Calculated properties

## O vacancy in the vicinity of the a-SiO₂/a-La₂O₃ interface, 2.4 Å into the amorphous La2O3 from interface 1, total charge 0, reaction: the O vacancy + H2 → 2 H on its cations
HISS results
remark: one path at one site in one model; a doubtful saddle; no saddle lies above both ends; a lower spin state wasn't relaxed; not checked against measurements
reverse barrier: 1.82 eV

## low-cristobalite SiO₂(101) (single-silanol coverage: 4.9 nm⁻²), band of the N-H stretch of NH bonded to Mo and N (mixed with the symmetric N-H stretch of weakly hydrogen-bonded NH2 bonded to N; one mode per cell) at the reacting site after the step O-MoCl4* + N2H4 → O-MoCl3(NHNH2)* + HCl (earlier: MoCl5 binds at O-H and loses Cl as HCl), A_cell = 1.6 nm²
rev-vdW-DF2 results
remark: such values missed their lab check in r2SCAN+rVV10; the product may have lower forms
harmonic wavenumber: 3311 cm-1

## hydroxylated (0001) slab of wurtzite ZnO (bridging OH: 5.6 nm⁻²), Al atom (in C4H10AlO; bonded to O and C, and to 2 O of the surface) of the adsorbed product of the step O-H* + AlMe2(OiPr) → O-AlMe(OiPr)* + CH4, θ = 0.92 nm⁻²
PBEsol ΔSCF on r2SCAN+rVV10 geometries results
remark: not checked against measurements; the slab has an unscreened polarization field; the product may have lower forms
core-level Al 2p3/2 binding-energy shift (relative to Al bonded to O and 2 C in gaseous AlMe2(OiPr)): -3.30 eV

## monoclinic zirconia in P2₁/c, substitutional Rh impurity at the Zr site, charge +1, spin 1, about C1 symmetry, nucleus: O with 4 Zr at 2.14 to 2.29 Å, 3.71 Å from the atom with the most spin
HSE06 results
net p spin on the atom (in its PAW sphere): 0.010 electrons

## amorphous gallium-zinc oxide (1:1 Ga:Zn), Zn atom (bonded to 4 O; 3.52 Å from the defect) at interstitial H (charge -1; as H on metal; nearest metals Zn at 1.6 Å, Ga at 1.8 Å, Zn at 2.4 Å, Ga at 3.0 Å and Zn at 3.1 Å)
r2SCAN results
remark: not checked against measurements; a learned potential made the glass; usually not the lowest form at this charge; without the cell's charged background, about 0.2 eV higher per unit of positive charge; with the core hole its sign may differ
initial-state Zn 1s binding-energy shift (relative to its element's mean in the defect-free film): -0.07 eV
initial-state Zn 1s binding-energy shift (relative to the same atom without the defect): -0.30 eV

## nucleophilic cleavage of the Si–Cl bond in Si(SiH₃)₃–Cl (a cluster model for Si following a halogen etch) by the F⁻ anion in aqueous media, A-type (associative) path, +1 explicit H2O, 1 M etchant
ωB97M-V/C-PCM//B3LYP-D4 results
remark: this method missed its lab check; no saddle was found, so a constrained structure stands in for it; with so few waters the separated reactants lie too high, so the etchant seems too reactive
Gibbs energy of the first transition state relative to the separated reactants (Si-F forms, 25 °C): 26.2 kJ/mol
Gibbs energy of the second transition state relative to the separated reactants (Si-Cl breaks, 25 °C): -75.4 kJ/mol

## germanium, substitutional Hg impurity, at the measured lattice, charge 0, spin 1, about C3v symmetry, nucleus: Ge with 4 Ge at 2.45 Å, 6.19 Å from the atom with the most spin, mean of 6 alike
HSE06 results
remark: the ground state is unsure; probably depends on the cell's size; sensitive to the k-mesh; the isotropic part lacks core polarization
principal ⁷³Ge hyperfine value (smallest in size): -0.64 MHz
principal ⁷³Ge hyperfine value (middle in size): -0.76 MHz
principal ⁷³Ge hyperfine value (largest in size): -4.07 MHz

## aqueous cleavage of the Ti-N bond of Ti(OH)3-NHTi(OH)3 (a cluster model of the oxidised surface of a nitride of Ti) by acetic acid, pathway with the entering group first bound to the metal, at 1 M etchant with 3 more explicit waters
ωB97M-V/C-PCM//B3LYP-D4 results
remark: this method missed its lab check; includes the metal's uptake of water; the metal may hold too few waters; forms with a further bridge, which can be much lower, were left out
Gibbs energy of the reactant complex relative to the separated reactants (25 °C): -43.7 kJ/mol
Gibbs energy of the first transition state relative to the separated reactants (Ti-O forms, 25 °C): -16.4 kJ/mol
Gibbs energy of the intermediate relative to the separated reactants (with the bond whole and a new group other than water on the metal, 25 °C): -52.0 kJ/mol
Gibbs energy of the product complex relative to the separated reactants (25 °C): -112.1 kJ/mol

## Pb-doped 4H-SiC (P6₃mc, 1.3×10²¹ cm⁻³, 2.78% of C sites substituted), ordered neutral h-site dopants, 4 Si neighbors, undoped-host lattice (r2SCAN), site sym. 3m, w/o SOC
HSE06 on r2SCAN geometries results
remark: not checked against measurements; another form is close in energy, and other methods may prefer it
calculated mean energy of the second-lowest impurity band in the gap (above the valence band edge): 1.15 eV
calculated bottom of the second-lowest impurity band in the gap (above the valence band edge): 0.92 eV
calculated top of the second-lowest impurity band in the gap (above the valence band edge): 1.85 eV
filling of the second-lowest impurity band in the gap: 100 %
share on Pb of the second-lowest impurity band in the gap: 31 %
share on Pb's neighbors of the second-lowest impurity band in the gap: 21 %

## monoclinic hafnium oxide in P2₁/c, W–Zr complex (W(Hf)–Zr(Hf)), charge 0, spin 1, about C1 symmetry, nucleus: O with 1 W at 2.13 Å and 3 Hf at 2.14 to 2.25 Å, 2.13 Å from the atom with the most spin
HSE06 results
isotropic ¹⁷O hyperfine coupling a: -0.30 MHz
axial ¹⁷O hyperfine coupling b (A∥ = a + 2b): -2.63 MHz
quadrupole coupling eQVzz/h of ¹⁷O: -1.94 MHz
field-gradient asymmetry η: 0.33
net spin on the atom (in its Voronoi cell): 0.057 electrons
net p spin on the atom (in its PAW sphere): 0.013 electrons

## Si diffusion along the Σ7 (321)[-111] symmetric tilt grain boundary in bcc Mo
r2SCAN results
remark: this method missed its lab check
segregation energy from its most stable site in bulk Mo (negative if bound): -1.01 eV

## wurtzite GaN in P63mc, S on N's site next to a vacancy of N, charge 0, Cs symmetry, local vibrational mode: the 2nd highest of 3, in a phonon gap
r2SCAN results
remark: its lab check passed, but had no case like this; the structure may be metastable in r2SCAN
harmonic wavenumber: 375 cm-1
harmonic wavenumber (³⁴S in place of ³²S at the defect's S): 366 cm-1

## zinc-blende GaAs in F-43m, Na on Ga's site, charge -1, spin 1/2, about C3v symmetry, nucleus: As with 3 Ga at 2.40 to 2.41 Å and 1 Na at 2.65 Å, 4.55 Å from the atom with the most spin, mean of 3 alike
DD-PBE0 on HSE06 geometries results
remark: the isotropic part lacks core polarization
isotropic ⁷⁵As hyperfine coupling a: 5.75 MHz
axial ⁷⁵As hyperfine coupling b (A∥ = a + 2b): 6.89 MHz

## dissociation of adsorbed CCCHCHCO into adsorbed CCHCHCC and O on Ir(100)
harmonic transition-state theory on rev-vdW-DF2 results
remark: this method missed its lab check on barriers
log10 of the forward rate constant in s⁻¹ (200 °C): 4.2
log10 of the forward rate constant in s⁻¹ (300 °C): 5.6
log10 of the forward rate constant in s⁻¹ (400 °C): 6.6
log10 of the backward rate constant in s⁻¹ (300 °C, per site at unit coverages): 8.0

## amorphous Ga2O3, Ga atom (with a share of the trapped electrons; neighbours O at 1.89, 1.91 and 2.00 Å; nearest metal Ga at 2.46 Å; 2.48 Å from the defect) at interstitial H (charge -1; as a hydroxyl; nearest metals Ga at 2.5 Å, Ga at 2.6 Å, Ga at 3.1 Å, Ga at 3.1 Å and Ga at 3.2 Å)
HSE06 ΔSCF on r2SCAN geometries results
remark: not checked against measurements; a learned potential made the glass; metals trap two of the electrons; includes a lasting rearrangement of the glass; without the cell's charged background, about 0.2 eV higher per unit of positive charge
core-level Ga 2p binding-energy shift (relative to its element's mean in the defect-free film): -0.86 eV

## aluminum nitride, Mg–Ti complex (Mg(Al)–Ti(Al)), charge +1, spin 1/2, about Cs symmetry, nucleus: Al with 4 N at 1.87 to 1.91 Å, 1.91 Å from the atom with the most spin, mean of 2 alike
DD-PBE0 on HSE06 geometries results
remark: the isotropic part lacks core polarization
isotropic ²⁷Al hyperfine coupling a: -25.9 MHz
axial ²⁷Al hyperfine coupling b (A∥ = a + 2b): 0.99 MHz

## amorphous indium-gallium oxide (1:1 In:Ga), Ga atom (bonded to 4 O; 3.66 Å from the defect) at an O vacancy (charge 0; the missing O was bonded to 2 In and 2 Ga; nearest metals In at 2.0 Å, Ga at 2.0 Å, Ga at 2.4 Å, In at 2.9 Å and In at 3.4 Å)
HSE06 on r2SCAN geometries results
remark: such values missed their lab check; a learned potential made the glass
quadrupole coupling C_Q of ⁷¹Ga: -21.3 MHz

## InGaZnO4 in P2/m, Ga on Zn's site next to Zn on Ga's site, with its cations ordered, net spin 1 μB at charge +1 and 0 μB at charge 0, in a metastable form at charge 0
HSE06 results
remark: from an extrapolated curve; such values missed their lab check
relaxation energy (charge +1, from the geometry of charge 0): 0.62 eV
Huang Rhys factor (charge +1, from the geometry of charge 0): 19

## amorphous Ga-Zn oxide (Ga:Zn = 1:2), O atom (of a hydroxyl; neighbours Zn at 2.00 Å (which has 5 O), Zn at 2.03 Å (4 O); H at 0.974 Å; 0.97 Å from the defect) at interstitial H (charge -1; as a hydroxyl; nearest metals Zn at 2.4 Å, Zn at 2.4 Å, Zn at 2.7 Å, Zn at 2.9 Å and Ga at 3.3 Å)
r2SCAN results
remark: such values missed their lab check; a learned potential made the glass; metals trap two of the electrons, and in HSE06 such forms are almost never as stable as charge +1; includes a lasting rearrangement of the glass
quadrupole coupling C_Q of ¹⁷O: 7.18 MHz
field-gradient asymmetry η: 0.63

## bare Ni(111), ordered monolayer of the phosphonic acid C10H6F17O3P (R-PO(OH)2 → RPO3H* + ½ H2, R = 1H,1H,2H,2H-perfluorodecyl), 2.4 molecules per nm², 1 per cell
rev-vdW-DF2 results
number of gauche bonds in the tails: 0 per cell
mean number of bonds to the surface: 2 per molecule
mean bond length from the molecule's O to the surface's Ni: 1.97 Å

## the reaction Al(N(CH3)2)2(Me-amd)* → Al(N(CH3)2)(Me-amd)* + N(CH3)2* on Al/Ru-terminated RuAl(110), Me-amd: N,N'-dimethylacetamidinate
RPBE//rev-vdW-DF2 results
energy of the transition state relative to the gas-phase reactant: 0.62 eV

## surface reaction CH₃OH_ads → CH₂OH_ads + H_ads on Ru(0001) with 5.9 × 10¹⁴ cm⁻² of preadsorbed CH₃, lateral cell area: 1.02 nm²
r2SCAN+rVV10//rev-vdW-DF2 results
remark: not checked against measurements
reaction energy (each species adsorbed separately): -0.29 eV

## amorphous indium-gallium oxide (3:1 In:Ga), O atom (neighbours In at 2.03 Å (which has 4 O), In at 2.10 Å (6 O), In at 2.20 Å (5 O); 2.63 Å from the defect) at an O vacancy holding two H (charge 0; as two H on metals; the missing O was bonded to 3 In and 1 Ga; nearest metals Ga at 2.1 Å, In at 2.2 Å, In at 2.2 Å, In at 2.3 Å and In at 3.6 Å)
HSE06 on r2SCAN geometries results
remark: such values missed their lab check; a learned potential made the glass
quadrupole coupling C_Q of ¹⁷O: 5.89 MHz
field-gradient asymmetry η: 0.60

## sinoite (disilicon dinitride oxide), substitutional Ni impurity at the Si site, charge 0, spin 2, about C1 symmetry, nucleus: Si with 1 O at 1.61 Å and 3 N at 1.71 to 1.75 Å, 3.09 Å from the atom with the most spin
r2SCAN on HSE06 geometries results
remark: the isotropic part lacks core polarization
isotropic ²⁹Si hyperfine coupling a: 5.22 MHz
axial ²⁹Si hyperfine coupling b (A∥ = a + 2b): -0.27 MHz